Compound & Space group & System & Functional & Remark & Result \\
\hline
NiIn2O4 & Fd-3m & - & PET-OMat-S (machine-learned potential) & - & VRH shear modulus G 27.83 GPa; E_Hill 78.19 GPa; C11 145.1 GPa; C12 132.6 GPa; C44 65.74 GPa; maximum phonon frequency at Γ (simulation cell) 558.8 cm-1 \\
α-magnesium dihydride & P42/mnm, No. 136 & (001) slab, 4.5 Å slab & PET-OMat-S (machine-learned potential) & - & surface energy 0.78 J/m² \\
ordered MoS1.5Se0.5 & Pm, No. 6 & two-dimensional (2D) nanosheet, 2 layers thick & r²SCAN+D3(BJ) & - & effective mass of electrons 0.47 mₑ \\
CoHfSi & F-43m, No. 216 & (110) slab, 10.2 Å slab & PET-OMat-S (machine-learned potential) & - & surface energy 1.59 J/m² \\
PdNiGe & P4/nmm & (001) surface, 6.2 Å film & DFT (PBEsol) & - & surface energy 1.26 J/m² \\
Na3Cl2Br & P-6m2, No. 187 & (11-20) slab, 6.0 Å slab & DFT (PBE) & - & surface energy 0.25 J/m² \\
C40 tantalum disilicide & P6422, No. 181 & (0001) slab, 8.7 Å slab & vdW-DF2 & - & DOS within ~0.2 eV of E_F 0.776 states/eV per atom \\
Zn2CaSb2 & P-3m1, No. 164 & (11-20) slab, 4.4 Å slab & DFT (PBEsol) & - & surface energy 0.50 J/m² \\
MoHfAs4 & Cm, No. 8 & - & DFT (r2SCAN) & - & calculated energy band gap 0.00 eV \\
SnTiSr2O6 & I4/m, No. 87 & (100) slab, 5.7 Å slab & DFT (PBEsol) & doubtful: it includes the strain energy of another functional's geometry & surface energy 0.95 J/m² \\
TiNbRu4Al2 & P4/mmm & Si substituting for Al (site 1 of 2), 1 in 8 & DFT (PBEsol) & - & DOS within ~0.4 eV of E_F 0.552 states/eV per atom \\
B2 ZnMn & - & cadmium substitutional on zinc, substituted fraction x = 1/16 & optB86b-vdW & - & DOS within ~0.4 eV of E_F 0.656 states/eV per atom; cell spin magnetic moment 0.000 μB; maximum local spin moment 3.322 μB \\
dizirconium silicide (Zr2Si) & I4/mcm, No. 140 & (101) slab, 4.1 Å slab & DFT (PBEsol) & - & surface energy 2.15 J/m² \\
VHfO4 & Cmmm, No. 65 & (010) slab, 6.6 Å slab & HSEsol & doubtful: this k-mesh is coarse for a metal & ionization potential 6.47 eV \\
ZnBi2S4 & I-42d, No. 122 & - & DFT (PBE) & - & ρ 5.470 g/cm³; mean NN distance 2.495 angstrom; lattice constant a 9.449 angstrom; lattice constant c 8.318 angstrom; average bond length from Zn to its 4 closest atoms 2.387 angstrom \\
La2Sn & P63/mmc & - & PET-MAD-S 1.6 (machine-learned potential) & - & volume 31.5 Å³ per atom \\